Computed values

* Pd6Sr2Ge3 (P-62m): DFT (r2SCAN) L* value 78, CIELAB a* -2, CIE 1976 b* coordinate 1, CIELAB chroma 2
* FeMoV2 (P4/mmm): DFT (r2SCAN) L* value 81, CIELAB a* -2, CIE 1976 b* coordinate 1, CIELAB chroma 2
* Pt3Rh2 (I4/mmm): DFT (r2SCAN) L* value 91, CIELAB a* 0.00, CIE 1976 b* coordinate 3, CIELAB chroma 3
* LaAu2GeSi (I4mm): DFT (r2SCAN) L* value 78, CIELAB a* -2, CIE 1976 b* coordinate 1, CIELAB chroma 2